{"compound": "anatase O2Ti", "space_group": "I4_1/amd", "system": "germanium dopant on a titanium site (Ge_Ti), net magnetization 1 μB (q = +1), 0 μB (q = 0)", "method": "r2SCAN + one-dimensional multiphonon theory with HSE06 coupling", "remark": "one charge would lose its carrier to a band; other routes probably dominate; such values missed their lab check badly, and real capture can be far faster", "direct non-radiative multiphonon capture cross-section for electrons at 300 K, defect initially in charge state +1 [cm²]": 6.7e-21}
{"compound": "4H-CSi", "system": "native carbon interstitial neighboring a native carbon interstitial (C_i–C_i), net magnetization 1 μB (q = +1), 0 μB (q = 0)", "method": "r2SCAN + one-dimensional multiphonon theory with HSE06 coupling", "remark": "from an extrapolated curve; such values missed their lab check badly, and real capture can be far faster", "σp (direct multiphonon, 300 K, q = 0) [cm²]": 8e-16}
{"compound": "rutile O2Sn", "space_group": "P4_2/mnm", "system": "silver dopant on a tin site (Ag_Sn), net magnetization 0 μB (q = +1), 1 μB (q = 0)", "method": "HSE06 + one-dimensional multiphonon theory", "remark": "the carrier changes its orbital on the way; from an extrapolated curve; other routes probably dominate; such values missed their lab check badly, and real capture can be far faster", "direct non-radiative multiphonon capture cross-section for electrons at 300 K, defect initially in charge state +1 [cm²]": 8.8e-18, "direct non-radiative multiphonon capture cross-section for electrons at 150 K, defect initially in charge state +1 [cm²]": 6.8e-18, "direct non-radiative multiphonon capture cross-section for electrons at 450 K, defect initially in charge state +1 [cm²]": 1.8e-17, "direct multiphonon electron capture coefficient at 300 K for the defect in charge state +1 [cm³/s]": 2.1e-10, "Ea of the electron capture cross section around 300 K, defect initially in charge state +1 [eV]": 0.03}
{"compound": "HfO2", "space_group": "Pca21", "system": "C on O's site, on the O site with 3 Hf neighbours at a mean 2.10 Å, net spin 1 μB at charge +1 and 0 μB at charge 0, in a metastable form at charge +1", "method": "r2SCAN + one-dimensional multiphonon theory with HSE06 coupling", "remark": "other routes probably dominate; depends on where the coupling is taken; such values missed their lab check badly, and real capture can be far faster", "direct non-radiative multiphonon capture cross-section for electrons at 300 K, defect initially in charge state +1 [cm²]": 1.1e-20}
{"compound": "HfO4Zr", "space_group": "Pc", "system": "carbon dopant on an oxygen site neighboring an interstitial hydrogen atom (C_O–H_i), O position, neighbour shell 2 Hf + 1 Zr averaging 2.11 Å, spin moment 1 μB at q = 0, 0 μB at q = -1, metastable at q = -1", "method": "HISS + one-dimensional multiphonon theory with HSE06 coupling", "remark": "one charge is never the lowest (negative U); the host also self-traps holes; from an extrapolated curve; other routes probably dominate; depends on where the coupling is taken; such values missed their lab check badly, and real capture can be far faster", "σp (direct multiphonon, 300 K, q = -1) [cm²]": 1.1e-23}
{"compound": "cubic BN", "space_group": "F-43m", "system": "carbon dopant on a boron site (C_B), net magnetization 0 μB (q = +1), 1 μB (q = 0)", "method": "HSE06 + one-dimensional multiphonon theory", "remark": "one charge is never the lowest (negative U); from an extrapolated curve; other routes probably dominate; such values missed their lab check badly, and real capture can be far faster", "direct non-radiative multiphonon capture cross-section for electrons at 300 K, defect initially in charge state +1 [cm²]": 4.5e-17, "direct non-radiative multiphonon capture cross-section for electrons at 150 K, defect initially in charge state +1 [cm²]": 2.7e-17, "direct non-radiative multiphonon capture cross-section for electrons at 450 K, defect initially in charge state +1 [cm²]": 1.9e-16, "direct multiphonon electron capture coefficient at 300 K for the defect in charge state +1 [cm³/s]": 8.2e-10, "Ea of the electron capture cross section around 300 K, defect initially in charge state +1 [eV]": 0.07}
{"compound": "zincblende GaP", "system": "tantalum dopant on a gallium site (Ta_Ga), net magnetization 1 μB (q = +1), 2 μB (q = 0)", "method": "r2SCAN + one-dimensional multiphonon theory with HSE06 coupling", "remark": "from an extrapolated curve; other routes probably dominate; such values missed their lab check badly, and real capture can be far faster", "σp (direct multiphonon, 300 K, q = 0) [cm²]": 1.2e-22}
{"compound": "wurtzite GaN", "space_group": "P63mc", "system": "Mn on Ga's site next to S on N's site, net spin 3 μB at charge +2 and 4 μB at charge +1", "method": "HISS + one-dimensional multiphonon theory with HSE06 coupling", "remark": "the pair isn't bound at some charges; such values missed their lab check badly, and real capture can be far faster", "σp (direct multiphonon, 300 K, q = +1) [cm²]": 9.6e-18}
{"compound": "monoclinic ZrO2", "space_group": "P21/c", "system": "Au on Zr's site, net spin 1 μB at charge -4 and 0 μB at charge -5", "method": "HISS + one-dimensional multiphonon theory with HSE06 coupling", "remark": "it has rearranged away from the named sites; one charge is never the lowest (negative U); an unsure charge correction; other routes probably dominate; the repulsion is overstated; such values missed their lab check badly, and real capture can be far faster", "direct non-radiative multiphonon capture cross-section for electrons at 300 K, defect initially in charge state -4 [cm²]": 1.7e-22}
{"compound": "2H-AlN", "system": "zinc dopant on an aluminum site neighboring a nitrogen vacancy defect (Zn_Al–Vac_N), net magnetization 0 μB (q = +2), 1 μB (q = +1)", "method": "r2SCAN + one-dimensional multiphonon theory with HSE06 coupling", "remark": "such values missed their lab check badly, and real capture can be far faster", "σp (direct multiphonon, 300 K, q = +1) [cm²]": 8.9e-19}
{"compound": "alpha-quartz GeO2", "space_group": "P3_121", "system": "fluorine dopant on an oxygen site (F_O), net spin moment: 1 μB for charge 0, 0 μB for charge -1, metastable defect configuration for charge 0", "method": "r2SCAN + one-dimensional multiphonon theory with HSE06 coupling", "remark": "one charge is never the lowest (negative U); it has rearranged away from the named sites; one vibration describes it poorly; such values missed their lab check badly, and real capture can be far faster", "direct non-radiative multiphonon capture cross-section for electrons at 300 K, defect initially in charge state 0 [cm²]": 1.8e-16}
{"compound": "wurtzite ZnO", "space_group": "P63mc", "system": "S on O's site next to a vacancy of O, net spin 1 μB at charge +1 and 0 μB at charge 0", "method": "HSE06 + one-dimensional multiphonon theory", "remark": "one charge is never the lowest (negative U); other routes probably dominate; such values missed their lab check badly, and real capture can be far faster", "σp (direct multiphonon, 300 K, q = 0) [cm²]": 2.9e-17, "σp (direct multiphonon, 150 K, q = 0) [cm²]": 2.4e-17, "σp (direct multiphonon, 450 K, q = 0) [cm²]": 3.2e-17, "nonradiative hole capture coefficient at 300 K, direct multiphonon emission, for a centre initially in charge state 0 [cm³/s]": 2.6e-10, "Ea(σp) near 300 K, q = 0 before capture [eV]": 0.01}
{"compound": "diamond cubic Si", "system": "technetium on a lattice site (Tc_Si), net magnetization 1 μB (q = 0), 0 μB (q = -1)", "method": "r2SCAN + one-dimensional multiphonon theory with HSE06 coupling", "remark": "other routes probably dominate; such values missed their lab check badly, and real capture can be far faster", "σp (direct multiphonon, 300 K, q = -1) [cm²]": 1.2e-20}
{"compound": "tetragonal O4SiZr", "space_group": "I4_1/amd", "system": "fluorine dopant on an oxygen site (F_O), net magnetization 0 μB (q = +1), 1 μB (q = 0)", "method": "HISS + one-dimensional multiphonon theory with HSE06 coupling", "remark": "one charge is never the lowest (negative U); near or past the s-wave limit, so it only shows fast capture; such values missed their lab check badly, and real capture can be far faster", "direct non-radiative multiphonon capture cross-section for electrons at 300 K, defect initially in charge state +1 [cm²]": 3.4e-13}
{"compound": "α-Al2O3", "space_group": "R-3c", "system": "magnesium dopant on an aluminum site neighboring an interstitial hydrogen atom (Mg_Al–H_i), net spin moment: 1 μB for charge -1, 0 μB for charge -2, metastable defect configuration for charge -1", "method": "HSE06 + one-dimensional multiphonon theory", "remark": "one charge is never the lowest (negative U); the pair isn't bound at some charges; such values missed their lab check badly, and real capture can be far faster", "direct non-radiative multiphonon capture cross-section for electrons at 300 K, defect initially in charge state -1 [cm²]": 5.2e-16, "direct non-radiative multiphonon capture cross-section for electrons at 150 K, defect initially in charge state -1 [cm²]": 1.3e-16, "direct non-radiative multiphonon capture cross-section for electrons at 450 K, defect initially in charge state -1 [cm²]": 9.3e-16, "direct multiphonon electron capture coefficient at 300 K for the defect in charge state -1 [cm³/s]": 9.8e-09, "Ea of the electron capture cross section around 300 K, defect initially in charge state -1 [eV]": 0.04}
{"compound": "zincblende InP", "space_group": "F-43m", "system": "technetium dopant on an indium site (Tc_In), net magnetization 1 μB (q = +1), 0 μB (q = 0)", "method": "DD-r2SCAN + one-dimensional multiphonon theory with HSE06 coupling", "remark": "other routes probably dominate; depends on where the coupling is taken; such values missed their lab check badly, and real capture can be far faster", "σp (direct multiphonon, 300 K, q = 0) [cm²]": 6.3e-22}
{"compound": "β-N4Si3", "system": "interstitial hydrogen atom neighboring an interstitial hydrogen atom (H_i–H_i), net spin moment: 1 μB for charge -1, 0 μB for charge -2, metastable defect configuration for charge -2", "method": "DD-r2SCAN + one-dimensional multiphonon theory with HSE06 coupling", "remark": "one charge is never the lowest (negative U); a lower electronic state was found; the pair isn't bound at some charges; such values missed their lab check badly, and real capture can be far faster", "direct non-radiative multiphonon capture cross-section for electrons at 300 K, defect initially in charge state -1 [cm²]": 2.1e-19}
{"compound": "cubic Cu2O", "space_group": "Pn-3m", "system": "chlorine dopant on an oxygen site (Cl_O), net spin moment: 1 μB for charge 0, 0 μB for charge -1, metastable defect configuration for charge 0", "method": "HSE06 + one-dimensional multiphonon theory", "remark": "it has rearranged away from the named sites; one charge is never the lowest (negative U); one vibration describes it poorly; from an extrapolated curve; other routes probably dominate; such values missed their lab check badly, and real capture can be far faster", "σp (direct multiphonon, 300 K, q = -1) [cm²]": 2e-17, "σp (direct multiphonon, 150 K, q = -1) [cm²]": 1.6e-17, "σp (direct multiphonon, 450 K, q = -1) [cm²]": 3.6e-17, "nonradiative hole capture coefficient at 300 K, direct multiphonon emission, for a centre initially in charge state -1 [cm³/s]": 1.7e-10, "Ea(σp) near 300 K, q = -1 before capture [eV]": 0.03}
{"compound": "monoclinic GaInO4Zn", "space_group": "P2/m", "system": "silicon dopant on a gallium site neighboring a gallium vacancy defect (Si_Ga–Vac_Ga), cation-ordered structure, total magnetic moment 1 μB for q = -1 and 0 μB for q = -2, metastable configuration at q = -1", "method": "HSE06 + one-dimensional multiphonon theory", "remark": "one charge is never the lowest (negative U); such values missed their lab check badly, and real capture can be far faster", "direct non-radiative multiphonon capture cross-section for electrons at 300 K, defect initially in charge state -1 [cm²]": 5.6e-18, "direct non-radiative multiphonon capture cross-section for electrons at 150 K, defect initially in charge state -1 [cm²]": 1.3e-18, "direct non-radiative multiphonon capture cross-section for electrons at 450 K, defect initially in charge state -1 [cm²]": 1.1e-17, "direct multiphonon electron capture coefficient at 300 K for the defect in charge state -1 [cm³/s]": 1.3e-10, "Ea of the electron capture cross section around 300 K, defect initially in charge state -1 [eV]": 0.05}
{"compound": "cubic Y2O3", "space_group": "Ia-3", "system": "Cu on Y's site, on the Y site with 6 O neighbours at a mean 2.28 Å, net spin 2 μB at charge 0 and 1 μB at charge -1, in a metastable form at charge 0", "method": "HISS + one-dimensional multiphonon theory with HSE06 coupling", "remark": "the host also self-traps holes; from an extrapolated curve; near or past the s-wave limit, so it only shows fast capture; such values missed their lab check badly, and real capture can be far faster", "σp (direct multiphonon, 300 K, q = -1) [cm²]": 1e-14}
{"compound": "α-quartz O2Si", "space_group": "P3_221", "system": "magnesium dopant on a silicon site neighboring an interstitial lithium atom (Mg_Si–Li_i), net spin moment: 1 μB for charge +2, 2 μB for charge +1, metastable defect configuration for charge +1", "method": "HISS + one-dimensional multiphonon theory with HSE06 coupling", "remark": "it has rearranged away from the named sites; the same atoms are lower as another defect; a lower electronic state was found; one vibration describes it poorly; from an extrapolated curve; other routes probably dominate; such values missed their lab check badly, and real capture can be far faster", "direct non-radiative multiphonon capture cross-section for electrons at 300 K, defect initially in charge state +2 [cm²]": 4.3e-16}
{"compound": "tetragonal SrTiO3", "space_group": "I4/mcm", "system": "Ir on Ti's site, net spin 2 μB at charge +1 and 1 μB at charge 0", "method": "HSE06 + one-dimensional multiphonon theory", "remark": "the carrier changes its orbital on the way; depends on the cell's size; may include a distortion of the host itself; from an extrapolated curve; other routes probably dominate; such values missed their lab check badly, and real capture can be far faster", "direct non-radiative multiphonon capture cross-section for electrons at 300 K, defect initially in charge state +1 [cm²]": 5.5e-17, "direct non-radiative multiphonon capture cross-section for electrons at 150 K, defect initially in charge state +1 [cm²]": 4.7e-17, "direct non-radiative multiphonon capture cross-section for electrons at 450 K, defect initially in charge state +1 [cm²]": 8.4e-17, "direct multiphonon electron capture coefficient at 300 K for the defect in charge state +1 [cm³/s]": 6.4e-10, "Ea of the electron capture cross section around 300 K, defect initially in charge state +1 [eV]": 0.02}
{"compound": "cubic AlAs", "system": "chromium dopant on an aluminum site (Cr_Al), net magnetization 3 μB (q = 0), 4 μB (q = -1)", "method": "r2SCAN + one-dimensional multiphonon theory with HSE06 coupling", "remark": "from an extrapolated curve; other routes probably dominate; such values missed their lab check badly, and real capture can be far faster", "direct non-radiative multiphonon capture cross-section for electrons at 300 K, defect initially in charge state 0 [cm²]": 3.4e-21}
{"compound": "diamond-cubic Ge", "system": "divacancy (Vac_Ge–Vac_Ge), net magnetization 2 μB (q = -2), 1 μB (q = -3)", "method": "HISS + one-dimensional multiphonon theory with HSE06 coupling", "remark": "the spin is unsure; a lower electronic state was found; a real capture probably passes through an excited state; other routes probably dominate; such values missed their lab check badly, and real capture can be far faster", "direct non-radiative multiphonon capture cross-section for electrons at 300 K, defect initially in charge state -2 [cm²]": 1.3e-19}